Simulation summary

crystal  symmetry  case  functional  remark  result
PbVCSn  No. 156  -  r²SCAN  -  density of electronic states g(E) within roughly 0.2 eV on either side of the Fermi level 0.531 states/eV per atom; average v$_F$ 3.497 10⁵ m/s; spin polarization around the Fermi energy -1.35 %; largest local spin magnetic moment μ$_{spin}$ 2.143 μ_B
GeS  No. 160  under biaxial strain of -3% in the (0001) plane  rev-vdW-DF2  without LO-TO splitting  highest-frequency Γ mode without LO–TO splitting 235 1/cm